SnAu2F8, mercury-on-gold substitution in a sheet, 1/6 substitution by r2SCAN+rVV10 -> theoretical max. energy gap near E_F 1.520 eV, theoretical highest occupied to lowest unoccupied eigenvalue gap 0.843 eV
monoclinic PtPdS4 in P2_1/c, iodine-on-sulfur substitution (next to 2 Pd and 1 S), 6.25% I doping by HISS -> theoretical max. energy gap near E_F 1.626 eV, theoretical highest occupied to lowest unoccupied eigenvalue gap 1.626 eV, total magnetic moment per cell 1 Bohr magnetons, maximum site-projected spin moment 0.498 Bohr magnetons